First-principles data

Calculations on a sheet of 3R-MoSSe in R3m (2 layers) with HSE06@PBE (remark: doubtful) yield an ionization energy of 4.55 eV. Calculations on the cubic indium monobismuthide (110) surface in F-43m, cubic (slab thickness = 4.8 Å) with GGA-PBE yield an ionization energy of 4.42 eV. Calculations on the trigonal MgZn5O6 (10-10) surface in P31m, trigonal (slab thickness = 14.8 Å) with HSE06@PBE yield an ionization energy of 7.71 eV. With r²SCAN, we obtain for the tetragonal Cs2PdI6 (100) surface in I4/mmm, tetragonal (slab thickness = 13.3 Å) an ionization energy of 6.17 eV. With GGA-PBE, we obtain for the (11-20) surface of CuPt-ordered InAlP2 in R3m (4.0 Å film) an ionization energy of 5.71 eV. Calculations on a two-dimensional structure of orthorhombic SnGeSe2 in Pmc2_1, orthorhombic (3-layer slab) with GGA-PBE (remark: doubtful) yield an ionization energy of 4.73 eV. Calculations on the orthorhombic PbSnS2 (010) surface in Amm2, orthorhombic (slab thickness = 4.1 Å) with r²SCAN yield an ionization energy of 5.27 eV. Calculations on the orthorhombic SiSn (010) surface in Imm2, orthorhombic (film thickness: 6.3 Å, termination: H) with PBE+D3 yield an ionization energy of 4.12 eV. Calculations on a sheet of Hf2SnSO5 with GGA-PBEsol (remark: doubtful) yield an ionization energy of 5.76 eV. With LDA, we obtain for the orthorhombic ScNbSi2 (010) surface in Pmn2_1, orthorhombic (slab thickness = 13.9 Å) an ionization energy of 2.56 eV. Calculations on a sheet of Sc2Sb2SeS3Te2 with GGA-PBE (remark: doubtful) yield an ionization energy of 6.04 eV. With r²SCAN, we obtain for the (110) surface of zinc-blende AlAs in F-43m (6.1 Å film) an ionization energy of 5.60 eV. Experimentally, AlAs (F-43m) has an ionisation energy of 6 eV.